## Cu2O(100) with 5.6×10¹⁴ cm⁻² bridging OH (copper native oxide model), reaction O-H* + AlMe2(OiPr) → O-AlMe2* + iPrOH (AlMe2(OiPr) = isopropoxodimethylaluminium), A = 1.43 nm², P = 10 Pa
transition-state theory on rev-vdW-DF2//r2SCAN+rVV10 results
remark: not checked against measurements
Arrhenius-form activation energy for release of the gaseous product from the surface at 250 °C: 1.06 eV
common logarithm of k_des in s⁻¹ for the volatile product at 250 °C: 7.1

## amorphous MoO3 with an OH density of 4.1 nm⁻², as a model of native Mo oxide, reaction O-H* + HfCp(NMe2)3 → O-Hf(C5H5)(NMe2)2* + HNMe2 (HfCp(NMe2)3 = (cyclopentadienyl)tris(dimethylamido)hafnium), A = 1.46 nm², P = 10 Pa
transition-state theory on optB88-vdW//r2SCAN+rVV10 results
remark: not checked against measurements; an upper limit; one patch of a glass that a learned potential made
Arrhenius-form activation energy for release of the gaseous product from the surface at 250 °C: 0.61 eV
common logarithm of k_des in s⁻¹ for the volatile product at 250 °C: 12.2